DFT-HSE06 run on RbCe2Br7 (space group Cmmm) finished: calculated E_g^dir = 4.40 eV
DFT-HSE06 run on Cs2AgBaBr5 (space group Cmc21) finished: calculated E_g^dir = 4.03 eV, calculated E_gap with SO coupling = 4.00 eV
DFT-r2SCAN run on LiIn2GaF6 (space group Fm-3m) finished: calculated E_g^dir = 3.22 eV
DFT-HSE06 run on CsSb(AsO4)2 (space group P-3) finished: calculated E_g^dir = 4.60 eV, calculated E_gap with SO coupling = 4.41 eV, calculated smallest direct gap including spin–orbit coupling (SOC) = 4.58 eV
DFT-HSE06 run on RbHgV2Br8 (space group C2/m) finished: calculated E_g^dir = 0.98 eV, calculated E_gap with SO coupling = 0.61 eV
DFT-r2SCAN run on RbZn4AsP2 (space group P4/mmm) finished: calculated E_g^dir = 0.57 eV
DFT-HSE06 run on Pr3NS3 (space group Pnma) (remark: 4f levels left out) finished: calculated E_g^dir = 1.98 eV
DFT-HSE06 run on Li4TeS (space group P4/mmm) finished: calculated E_g^dir = 3.08 eV, calculated E_gap with SO coupling = 2.84 eV, calculated smallest direct gap including spin–orbit coupling (SOC) = 2.84 eV
DFT-HSE06 run on Ag3BiS3 (space group R3c) finished: calculated E_g^dir = 2.19 eV, calculated E_gap with SO coupling = 1.28 eV, calculated smallest direct gap including spin–orbit coupling (SOC) = 1.70 eV
r2SCAN+rVV10 run on SiH2ClF (space group Cmc21) finished: calculated E_g^dir = 6.14 eV
DFT-r2SCAN run on K2BaCe3O8 (space group R3m) finished: calculated E_g^dir = 2.58 eV
GW (G0W0 from r2SCAN) run on Mg2C3 (space group C2/m) finished: calculated E_g^dir = 3.59 eV, quasiparticle residue at the top of the valence band = 0.77, quasiparticle weight at the conduction band minimum = 0.80
r2SCAN+rVV10 run on C12H20N4O12P4 (space group P-1) finished: calculated E_g^dir = 3.82 eV
DFT-HSE06 run on In3NpBr7 (space group Cm) finished: calculated E_g^dir = 1.13 eV
DFT-HSE06 run on BaNb4O11 (space group P6_322) finished: calculated E_g^dir = 4.30 eV, calculated E_gap with SO coupling = 4.08 eV
DFT-HSE06 run on C4H12N6NiS2 (space group P2_1/c) finished: calculated E_g^dir = 3.80 eV, calculated E_gap with SO coupling = 3.60 eV